With r2SCAN+rVV10, we obtain for AlAuTe₂ (P4₂/m, #84) a distance to the next valence band of 0.42 eV.
With DFT (r2SCAN), we obtain for TiSc₂Na₂Se₆ (C2/m, #12) a distance to the next valence band of 0.00 eV.